First-principles data

With LAK, we obtain for Ba$_{7}$Al$_{13}$ [P$\bar{3}$m1, trigonal] (crystal structure from r2SCAN) a ballistic conductance per unit area across the (0001) plane of 0.0970 ×10¹⁵ S/m², a ballistic conductance per unit area across the (10$\bar{1}$0) plane of 0.254 ×10¹⁵ S/m², a ballistic conductance per unit area across the (11$\bar{2}$0) plane of 0.251 ×10¹⁵ S/m² and a ballistic conductance per unit area across the (10$\bar{1}$1) plane of 0.248 ×10¹⁵ S/m².

Calculations on Al$_{5}$Mo [R$\bar{3}$c, rhombohedral] (crystal structure from r2SCAN) with HSE06 yield a ballistic conductance per unit area across the (0001) plane of 0.370 ×10¹⁵ S/m², a ballistic conductance per unit area across the (10$\bar{1}$0) plane of 0.339 ×10¹⁵ S/m², a ballistic conductance per unit area across the (11$\bar{2}$0) plane of 0.334 ×10¹⁵ S/m² and a ballistic conductance per unit area across the (10$\bar{1}$1) plane of 0.341 ×10¹⁵ S/m².

With HSE06, we obtain for YNi$_{4}$Si [Cmmm, orthorhombic] (r2SCAN-relaxed structure, c < a < b) a ballistic conductance per unit area across the (111) plane of 0.619 ×10¹⁵ S/m².

Calculations on Sc3PbC [Pm-3m] (r2SCAN structure) with PBEsol yield a ballistic conductance per unit area across the (001) plane of 0.386 ×10¹⁵ S/m², a ballistic conductance per unit area across the (110) plane of 0.361 ×10¹⁵ S/m² and a ballistic conductance per unit area across the (111) plane of 0.360 ×10¹⁵ S/m².

With r2SCAN + SOC, we obtain for CrB-type CaSi [Cmcm, orthorhombic] (remark: not checked against measurements) a ballistic conductance per unit area across the (111) plane of 0.272 ×10¹⁵ S/m² and a ballistic conductance per area, mean over all planes of 0.242 ×10¹⁵ S/m².

Calculations on Pd$_{3}$Te$_{2}$ [Cmcm, orthorhombic] (r2SCAN-optimized geometry with lattice parameters a < c < b) with PBEsol yield a ballistic conductance per unit area across the (001) plane of 0.658 ×10¹⁵ S/m², a ballistic conductance per unit area across the (100) plane of 0.624 ×10¹⁵ S/m², a ballistic conductance per unit area across the (010) plane of 0.407 ×10¹⁵ S/m², a ballistic conductance per unit area across the (110) plane of 0.608 ×10¹⁵ S/m², a ballistic conductance per unit area across the (101) plane of 0.638 ×10¹⁵ S/m² and a ballistic conductance per unit area across the (011) plane of 0.625 ×10¹⁵ S/m².

With r2SCAN + SOC, we obtain for alpha-WB (crystal structure from r2SCAN) a ballistic conductance per unit area across the (001) plane of 0.544 ×10¹⁵ S/m², a ballistic conductance per unit area across the (100) plane of 0.752 ×10¹⁵ S/m², a ballistic conductance per unit area across the (110) plane of 0.721 ×10¹⁵ S/m², a ballistic conductance per unit area across the (101) plane of 0.749 ×10¹⁵ S/m² and a ballistic conductance per unit area across the (111) plane of 0.721 ×10¹⁵ S/m².

With HSE06, we obtain for ZrAs2 [Pnma] (r2SCAN structure, axes b < a < c) a ballistic conductance per unit area across the (001) plane of 0.0524 ×10¹⁵ S/m², a ballistic conductance per unit area across the (100) plane of 0.120 ×10¹⁵ S/m², a ballistic conductance per unit area across the (010) plane of 0.0823 ×10¹⁵ S/m², a ballistic conductance per unit area across the (110) plane of 0.0976 ×10¹⁵ S/m², a ballistic conductance per unit area across the (101) plane of 0.104 ×10¹⁵ S/m² and a ballistic conductance per unit area across the (011) plane of 0.0808 ×10¹⁵ S/m².

With LAK, we obtain for tetragonal NbRu (crystal structure from r2SCAN) (remark: the lattice has imaginary phonons at 295 K in one or more functionals) a ballistic conductance per unit area across the (001) plane of 1.44 ×10¹⁵ S/m², a ballistic conductance per unit area across the (100) plane of 1.22 ×10¹⁵ S/m², a ballistic conductance per unit area across the (110) plane of 1.22 ×10¹⁵ S/m², a ballistic conductance per unit area across the (101) plane of 1.41 ×10¹⁵ S/m² and a ballistic conductance per unit area across the (111) plane of 1.38 ×10¹⁵ S/m².

Calculations on Y$_{4}$PdGa$_{12}$ [Im$\bar{3}$m, cubic] (crystal structure from r2SCAN) with r²SCAN yield a ballistic conductance per unit area across the (001) plane of 0.287 ×10¹⁵ S/m², a ballistic conductance per unit area across the (110) plane of 0.286 ×10¹⁵ S/m² and a ballistic conductance per unit area across the (111) plane of 0.292 ×10¹⁵ S/m².

Calculations on Lu$_{3}$Ge$_{4}$ [Cmcm, orthorhombic] (r2SCAN-relaxed structure, a < b < c) with r²SCAN yield a ballistic conductance per unit area across the (001) plane of 0.294 ×10¹⁵ S/m², a ballistic conductance per unit area across the (100) plane of 0.317 ×10¹⁵ S/m², a ballistic conductance per unit area across the (010) plane of 0.248 ×10¹⁵ S/m², a ballistic conductance per unit area across the (110) plane of 0.310 ×10¹⁵ S/m², a ballistic conductance per unit area across the (101) plane of 0.315 ×10¹⁵ S/m² and a ballistic conductance per unit area across the (011) plane of 0.252 ×10¹⁵ S/m².

Calculations on SrAu$_{3}$Al$_{2}$ [Pnma, orthorhombic] (r2SCAN-optimized geometry with lattice parameters b < c < a) with PBEsol yield a ballistic conductance per unit area across the (001) plane of 0.344 ×10¹⁵ S/m², a ballistic conductance per unit area across the (100) plane of 0.317 ×10¹⁵ S/m², a ballistic conductance per unit area across the (010) plane of 0.372 ×10¹⁵ S/m², a ballistic conductance per unit area across the (110) plane of 0.363 ×10¹⁵ S/m², a ballistic conductance per unit area across the (101) plane of 0.335 ×10¹⁵ S/m² and a ballistic conductance per unit area across the (011) plane of 0.366 ×10¹⁵ S/m².

With PBEsol, we obtain for ZrNi4Zn [F-43m] (r2SCAN structure) a ballistic conductance per unit area across the (001) plane of 0.428 ×10¹⁵ S/m², a ballistic conductance per unit area across the (110) plane of 0.442 ×10¹⁵ S/m² and a ballistic conductance per unit area across the (111) plane of 0.447 ×10¹⁵ S/m².

Calculations on CrB-type SrGe (r2SCAN-relaxed structure, c < a < b) with r2SCAN + SOC yield a ballistic conductance per unit area across the (001) plane of 0.239 ×10¹⁵ S/m², a ballistic conductance per unit area across the (100) plane of 0.168 ×10¹⁵ S/m², a ballistic conductance per unit area across the (010) plane of 0.0988 ×10¹⁵ S/m², a ballistic conductance per unit area across the (110) plane of 0.164 ×10¹⁵ S/m², a ballistic conductance per unit area across the (101) plane of 0.219 ×10¹⁵ S/m² and a ballistic conductance per unit area across the (011) plane of 0.228 ×10¹⁵ S/m².

Calculations on Pd$_{3}$As [I$\bar{4}$, tetragonal] (crystal structure from r2SCAN) with PBEsol yield a ballistic conductance per unit area across the (001) plane of 0.396 ×10¹⁵ S/m², a ballistic conductance per unit area across the (100) plane of 0.242 ×10¹⁵ S/m², a ballistic conductance per unit area across the (110) plane of 0.246 ×10¹⁵ S/m², a ballistic conductance per unit area across the (101) plane of 0.375 ×10¹⁵ S/m² and a ballistic conductance per unit area across the (111) plane of 0.360 ×10¹⁵ S/m².

With LAK, we obtain for NbIr [Pmma, orthorhombic] (r2SCAN-optimized geometry with lattice parameters b < c < a) a ballistic conductance per unit area across the (111) plane of 0.986 ×10¹⁵ S/m².

Calculations on TaNi$_{2}$Te$_{2}$ [Pnma, orthorhombic] (after r2SCAN structural relaxation, unit cell with b < a < c) with PBEsol (remark: without dispersion, so weakly bound layers or chains may lie too far apart) yield a ballistic conductance per unit area across the (111) plane of 0.406 ×10¹⁵ S/m².

Calculations on rocksalt SnSb (crystal structure from r2SCAN) with PBEsol (remark: without dispersion, so weakly bound layers or chains may lie too far apart) yield a ballistic conductance per unit area across the (001) plane of 0.746 ×10¹⁵ S/m², a ballistic conductance per unit area across the (110) plane of 0.854 ×10¹⁵ S/m² and a ballistic conductance per unit area across the (111) plane of 0.907 ×10¹⁵ S/m².

With TASK, we obtain for fluorite-type CoSi2 [Fm-3m] (remark: not checked against measurements) a ballistic conductance per unit area across the (001) plane of 0.786 ×10¹⁵ S/m², a ballistic conductance per unit area across the (110) plane of 0.797 ×10¹⁵ S/m², a ballistic conductance per unit area across the (111) plane of 0.822 ×10¹⁵ S/m² and a ballistic conductance per area, mean over all planes of 0.801 ×10¹⁵ S/m².

Calculations on Pt$_{5}$ZnAs [P4/mmm, tetragonal] (crystal structure from r2SCAN) with r²SCAN yield a ballistic conductance per unit area across the (001) plane of 0.485 ×10¹⁵ S/m², a ballistic conductance per unit area across the (100) plane of 0.497 ×10¹⁵ S/m², a ballistic conductance per unit area across the (110) plane of 0.509 ×10¹⁵ S/m², a ballistic conductance per unit area across the (101) plane of 0.505 ×10¹⁵ S/m² and a ballistic conductance per unit area across the (111) plane of 0.511 ×10¹⁵ S/m².

With LAK, we obtain for AuTe2I [#51] (relaxed using the r2SCAN functional, b the shortest axis and a the longest) (remark: without dispersion, so weakly bound layers or chains may lie too far apart; its Fermi surface is small, so slight doping could change this greatly) a ballistic conductance per unit area across the (111) plane of 0.0301 ×10¹⁵ S/m².

With PBEsol, we obtain for Li7Ge2 [Cmmm] (r2SCAN structure, axes c < a < b) a ballistic conductance per unit area across the (001) plane of 0.228 ×10¹⁵ S/m², a ballistic conductance per unit area across the (100) plane of 0.132 ×10¹⁵ S/m², a ballistic conductance per unit area across the (010) plane of 0.0708 ×10¹⁵ S/m², a ballistic conductance per unit area across the (110) plane of 0.117 ×10¹⁵ S/m², a ballistic conductance per unit area across the (101) plane of 0.218 ×10¹⁵ S/m² and a ballistic conductance per unit area across the (011) plane of 0.221 ×10¹⁵ S/m².

With PBEsol, we obtain for CrB-type TaB (remark: not checked against measurements) a ballistic conductance per unit area across the (001) plane of 0.574 ×10¹⁵ S/m², a ballistic conductance per unit area across the (100) plane of 0.459 ×10¹⁵ S/m², a ballistic conductance per unit area across the (010) plane of 0.568 ×10¹⁵ S/m², a ballistic conductance per unit area across the (110) plane of 0.476 ×10¹⁵ S/m², a ballistic conductance per unit area across the (101) plane of 0.501 ×10¹⁵ S/m² and a ballistic conductance per unit area across the (011) plane of 0.575 ×10¹⁵ S/m².

Calculations on Ru$_{3}$Al$_{2}$B$_{2}$ [Cmmm, orthorhombic] (r2SCAN-relaxed structure, c < a < b) with HSE06 yield a ballistic conductance per unit area across the (001) plane of 0.560 ×10¹⁵ S/m², a ballistic conductance per unit area across the (100) plane of 0.494 ×10¹⁵ S/m², a ballistic conductance per unit area across the (010) plane of 0.303 ×10¹⁵ S/m², a ballistic conductance per unit area across the (110) plane of 0.488 ×10¹⁵ S/m², a ballistic conductance per unit area across the (101) plane of 0.531 ×10¹⁵ S/m² and a ballistic conductance per unit area across the (011) plane of 0.558 ×10¹⁵ S/m².